crystal  system  theory  remark  result
O–Si bond scission in adsorbed SiO on Mo(110) with an O precoverage of 10.7 × 10^14 cm⁻²  supercell area of 1.12 nm²  harmonic transition-state theory on r2SCAN+rVV10//rev-vdW-DF2  the same calculation in rev-vdW-DF2 missed its lab check on clean surfaces' barriers; the layer has a lower arrangement that the search missed; the saddle has no imaginary mode on a rigid slab; the layer rearranges into a higher form than its reference, and a lower one may exist; any barrier to entering the layer is left out  log10 of the reactive sticking coefficient at 300 °C, neglecting site blocking by the layer 0.0
amorphous TiO2 with 4.1 OH per nm², carrying the product of O-H* + Ru(tmm)(CO)3 → O-Ru(CO)3(tmm·H)*  reaction Ru(CO)3(tmm·H)* + H2 → Ru(CO)2(tmm·H)(H2)* + CO, 1.46 nm² cell  r2SCAN+rVV10  not checked against measurements; one patch of a glass that a learned potential made  ΔE_rxn (separated reactants → adsorbed products) 0.89 eV; reaction energy to the fully separated products, referenced to the separated reactants 1.08 eV; byproduct desorption energy, E_des 0.19 eV
the Σ13 (431)[-111] symmetric tilt grain boundary in fcc Rh  -  r2SCAN + Landauer transport  this method missed its lab check; may not be converged  ASR (area-specific resistance) 0.420 fΩ m²; electron reflection coefficient R (mean) 49.3 %; Landauer conductance per unit area 1.173 ×10¹⁵ S/m²
(Mg, Si)-codoped w-AlN with Mg on 16.7% and Si on 16.7% of cation sites  (0001) film, +1% epitaxial strain, one Al₃₂Mg₈Si₈N₄₈ SQS supercell, single-domain state  LDA  the same calculation in r2SCAN+rVV10 missed its lab check  substrate-clamped piezoelectric constant d33,f in the out-of-plane direction 5.83 pm/V
InGaZnO₄ in a low-density amorphous state at 4.75 g/cm³  O atom (bonded to 2 In and 1 Ga at 1.86 to 2.21 Å), undefected host, quenched structure no. 8  r2SCAN with semicore states  such values missed their lab check; a learned potential made the glass  ¹⁷O quadrupolar coupling constant C_Q 5.03 MHz
reaction IrCp(CO)2* + O* → Ir(cyclo[CCHCHCHCH])(CO)2* + OH* on Ir(211)  -  RPBE//rev-vdW-DF2  this method puts whole depositions too far uphill; a pose with a barely broken bond is lower  ΔE_rxn (species adsorbed separately) -0.53 eV
ligand redistribution Rh(CH₂CHCH₂)₃(g) + Al(CH₃)₃(g) → Rh(CH₂CHCH₂)₂(CH₃)(g) + Al(CH₂CHCH₂)(CH₃)₂(g)  -  transition-state theory with Eckart tunneling on r2SCAN-D4//ωB97X-D3(BJ)  not checked against measurements; part of the path wasn't followed, so the barrier may be higher; a lower saddle may exist  log10 k at 100 °C (high-pressure limit, k in cm³ molecule⁻¹ s⁻¹) -25.5; log10 k at 200 °C (high-pressure limit, k in cm³ molecule⁻¹ s⁻¹) -23.6; log10 k at 300 °C (high-pressure limit, k in cm³ molecule⁻¹ s⁻¹) -22.3; log10 k at 400 °C (high-pressure limit, k in cm³ molecule⁻¹ s⁻¹) -21.4
the gas-phase dissociative ionization e⁻ + SeMe(SiH3) → Se(SiH3) + CH3⁺ + 2 e⁻  -  CCSD(T)//ωB97X-D3(BJ)  not checked against measurements  reaction threshold energy from thermochemistry at 0 K 12.44 eV
aqueous-phase complexation reaction TaO(OH)₃(H₂O)₂ + C₂H₅NO₂ ⇌ Ta(C₂H₄NO₂)(OH)₄ + 2 H₂O  ligand, in any protonation state: acetohydroxamate  LC-ωPBE-D3(BJ)/SMD//B3LYP-D4 with no outer waters  not checked against measurements, and ωB97M-V/SMD's mean absolute error on binding constants is 8.1 log units  common logarithm of the reaction equilibrium constant at 25 °C 10.4
non-crystalline SiO₂ with 4.1 surface OH groups per square nanometer  reaction O-H* + SiH(NMe2)3 → O-Si(NMe2)3* + H2 (SiH(NMe2)3 = tris(dimethylamino)silane), surface cell area 1.45 nm²  ωB97M-V//r2SCAN+rVV10  r2SCAN+rVV10 missed its lab check on barriers; one patch of a glass that a learned potential made; the slab has a lower form  activation energy from the adsorbed state 1.54 eV; ΔE‡ relative to the separated reactants 0.31 eV
rutile-phase TiO₂  (110) film strained 50% of the way to the lattice of SnO2, space group Ima2, the ideal rutile cell's axes a ≤ b, single domain at 0 K and fixed strain  r2SCAN+rVV10 with PBEsol's Born charges and ε∞  this method missed its lab check; the cell is polar, so this may be a frozen ferroelectric's response; undoped rutile TiO2 comes out much too soft  static relative permittivity εr (lowest principal value) 99.5; middle eigenvalue of ε_static 180; largest principal component of the total (electronic + ionic) static dielectric tensor 630
β-Si₃N₄(0001) bearing 6.0 NH₂ groups and 6.0 NH groups per nm²  reaction N-H* + ZrCp(NMe2)3 → N-Zr(C5H5)(NMe2)2* + HNMe2 (first ligand exchange), 1.50 nm² supercell  r2SCAN+rVV10  -  Bader charge on the reacting H atom in the transition state 0.47 e; Bader charge on the reacting Zr atom in the transition state 2.33 e